RPBE//rev-vdW-DF2 run on reaction W((CH3)3CN)2(N(CH3)2)2(g) + 4 N2H4(g) → W(s) + 12 HCN(g) + 17 H2(g) (remark: this method missed its lab check, putting depositions too far uphill) finished: reaction energy from total electronic energies = 17.75 eV, reaction Gibbs energy at 200 °C with all gaseous species at partial pressures of 1 bar = -2.53 eV, reaction Gibbs energy at 300 °C with all gaseous species at partial pressures of 1 bar = -5.83 eV, reaction Gibbs energy at 400 °C with all gaseous species at partial pressures of 1 bar = -9.16 eV